Simulation summary

LaCrO3 (lanthanum orthochromite) (Pnma) (temperature: 600, mass of: La, mass: 52.0) was studied in Boltzmann equation in r2SCAN+U, with La's mass set to 52 (remark: without scattering by spins), where its lattice thermal conductivity along the b axis at 600 K (BTE, r2SCAN+U) with the atomic mass of one element modified equals 3.36 W/(m·K) and its r²SCAN+U Boltzmann transport lattice thermal conductivity κ_lat along c at 600 K with one element assigned a different mass equals 4.41 W/(m·K).
Within Boltzmann equation in r2SCAN+U, with Ra's mass set to 137.3, Ra2U2O7 (Imma) (temperature: 600, mass of: Ra, mass: 137.3) (remark: without scattering by spins) is found to have a lattice thermal conductivity along the b axis at 600 K (BTE, r2SCAN+U) with the atomic mass of one element modified of 1.36 W/(m·K) and a r²SCAN+U Boltzmann transport lattice thermal conductivity κ_lat along c at 600 K with one element assigned a different mass of 1.33 W/(m·K).